With TASK, we obtain for an O vacancy with added H near the interface of amorphous HfO2 on amorphous InGaZn4O7 (5.4 Å into the amorphous HfO2 from interface 1) (remark: one site in one model; one charge is only metastable; the passivant doesn't stay bonded at the defect; the defect moves or rebonds away from this site; the same calculation in HSE06 missed its lab check) a +3/+1 trap level above the valence band edge of amorphous InGaZn4O7 of 2.96 eV. Calculations on V_O–2H complex near the interface of a-Al2O3 on a-InGaZn4O7 (0.1 Å into the amorphous Al2O3 from interface 1) with TASK (remark: one site in one model; the passivant doesn't stay bonded at the defect; the same calculation in HSE06 missed its lab check) yield a +4/+2 trap level above the valence band edge of amorphous InGaZn4O7 of 0.66 eV.